DFT results

PET-OMAD-S (machine-learned potential) run on orthorhombic CoRh2Te2Se2 in Imma finished: lowest optical phonon at the zone centre (negative if imaginary) = 62.62 cm⁻¹
BEEF-vdW run on Cd2SnS3 in P-3m1 finished: bulk modulus = 62 GPa
TM run on triclinic tantalum tungsten arsenide Ta3WAs4 in P-1 finished: theoretical band gap = 0.00 eV
r2SCAN run on orthorhombic LaFeCo intermetallic in Imma finished: formation energy = 0.11 eV per atom
r2SCAN run on hexagonal Sc3RuCo2Ga3 intermetallic in P-62m (remark: doubtful) finished: formation energy = -0.51 eV per atom
r2SCAN run on MgSnB4 in P6/mmm finished: density = 4.596 g/cm³, mean distance to the nearest neighbour = 2.094 Å, lattice constant a = 3.093 Å, lattice constant c = 8.123 Å, mean distance from the Sn site to its 12 nearest neighbours = 2.943 Å
HSEsol run on rock-salt ZnO in Fm-3m, -1.5% uniaxial strain along [111], other dimensions held finished: electron effective mass = 0.23 electron masses; vs measured: unstrained ZnO (phase not stated): electron mass = 0.27 m_e (4 K)
OFR2 run on Ni2BC in Cc (remark: doubtful: it includes the strain energy of another functional's geometry) finished: formation energy = 0.16 eV per atom
HSE06 run on orthorhombic Lu2AuCu intermetallic in Pmc21 finished: formation energy = -0.58 eV per atom
HSE12s run on orthorhombic C3H7NO2Te in P212121 finished: electron effective mass = 2.75 electron masses
r2SCAN+D3(BJ) run on orthorhombic W3ZrS6Te2 in Imm2 finished: density = 7.208 g/cm³, mean distance to the nearest neighbour = 2.477 Å, lattice constant a = 3.338 Å, lattice constant b = 25.92 Å, lattice constant c = 5.807 Å, mean distance from the Zr site to its 6 nearest neighbours = 2.539 Å
PBEsol run on monoclinic bismuth oxide BiO2 in C2/c, -1.5% biaxial strain in the (100) plane finished: hole mass (harmonic mean over directions) = 1.880 m_e, energy relative to the unstrained cell = 3.846 meV/atom, mean in-plane stress, positive in tension = -2.620 GPa